Calculated properties

crystal, case, theory, remark, result
the aqueous cleavage of the Si-N bond of Si(CH2SiH3)(OH)2-NHSiH3 (a cluster model of SiCN) by H2F3⁻, "3 further explicit waters, etchant at 1 mol/L, associative path", LC-ωPBE-D3(BJ)/SMD//B3LYP-D4, "this method missed its lab check; in ωB97M-V/SMD it lies below a neighboring minimum, so is no barrier from that side", free energy of the second transition state (Si–N bond breaking) relative to the isolated reactants at 25 °C 7.3 kJ/mol
"aqueous cleavage of the Sn-O bond of Sn(OH)3-OIn(OH)2(H2O) (a cluster model of an oxide of In, Ga, Zn or Sn, such as IGZO or ITO) by HF with H3O⁺", "with 3 extra waters treated explicitly, 1 mol L⁻¹ preassembled etchant, metal first coordinates the incoming group", ωB97M-V/C-PCM//B3LYP-D4, "this method missed its lab check; in ωB97M-V/SMD it lies below a neighboring minimum, so is no barrier from that side; includes the metal's uptake of water; the metal may hold too few waters; forms with a further bridge, which can be much lower, were left out", ΔG‡ of TS2 (2 H transfers) measured from the separated reactants at 25 °C -145.5 kJ/mol
"aqueous cleavage of the Ge-Si bond of Ge(OH)2-Si on an edge of a ten-atom cage cut from silicon and capped with H, as on a (100) face, with Si elsewhere (a cluster model of SiGe) by HF", "associative pathway, 3 additional explicit waters, etchant concentration 1 mol/L", ωB97M-V/C-PCM//B3LYP-D4, "this method missed its lab check; no saddle was found, so a constrained structure stands in for it", free energy of the second transition state (Ge–Si bond breaking) relative to the isolated reactants at 25 °C 133.8 kJ/mol
the aqueous cleavage of the Nb-O bond of NbO(OH)2-ONbO(OH)2 (a cluster model of Nb2O5) by F⁻, "3 further explicit waters, etchant at 1 mol/L, a path on which the metal first binds the new group", LC-ωPBE-D3(BJ)/SMD//B3LYP-D4, "this method missed its lab check; no saddle was found, so a constrained structure stands in for it; includes the metal's uptake of water; the metal may hold too few waters; forms with a further bridge, which can be much lower, were left out", free energy of the second transition state (Nb–O bond breaking) relative to the isolated reactants at 25 °C -10.9 kJ/mol
H3PO4-induced splitting of Sn(OH)3-OSn(OH)3 (SnO2 model cluster) at its Sn–O bond under aqueous conditions, "microsolvated by 4 extra waters, 1 mol/L etchant, metal binds the entering ligand first", ωB97M-V/C-PCM//B3LYP-D4, "this method missed its lab check; no saddle was found, so a constrained structure stands in for it; includes the metal's uptake of water; the metal may hold too few waters; forms with a further bridge, which can be much lower, were left out", free energy of the second transition state (Sn–O bond breaking) relative to the isolated reactants at 25 °C -76.5 kJ/mol
Si-Si cleavage by OH⁻(aq) in silicon modeled as the SiH3-SiH3 cluster, "no extra explicit H2O, [etchant] = 1 M, associative mechanism", DLPNO-CCSD(T)/CBS//B3LYP-D4 plus ωB97M-V/SMD solvation, "this method missed its lab check; no saddle was found, so a constrained structure stands in for it; in ωB97M-V/SMD it lies below a neighboring minimum, so is no barrier from that side; with so few waters the separated reactants lie too high, so the etchant seems too reactive", "ΔG(TS2, Si–Si cleavage) vs. separated reactants at 25 °C -12.6 kJ/mol"
F⁻-induced Y–O bond scission in the Y2O3 model cluster Y(OH)F(H2O)-OY(OH)2(H2O) in water, "microsolvated by 3 extra waters, 1 mol/L etchant, metal binds the entering ligand first", LC-ωPBE-D3(BJ)/SMD//B3LYP-D4, "this method missed its lab check; in ωB97M-V/SMD it lies below a neighboring minimum, so is no barrier from that side; includes the metal's uptake of water; the metal may hold too few waters; forms with a further bridge, which can be much lower, were left out", Gibbs free energy of TS2 (Y–O bond cleavage with H transfer) relative to the separated reactants at 25 °C -45.4 kJ/mol
the aqueous cleavage of the Hf-O bond of Hf(OH)3-OZr(OH)3 (a cluster model of doped or mixed HfO2) by HCl, "3 further explicit waters, etchant at 1 mol/L, its parts already together, a path on which the metal first binds the new group", LC-ωPBE-D3(BJ)/SMD//B3LYP-D4, "this method missed its lab check; includes the metal's uptake of water; the metal may hold too few waters; forms with a further bridge, which can be much lower, were left out", free energy of the second transition state (Hf–O bond breaking) relative to the isolated reactants at 25 °C -75.9 kJ/mol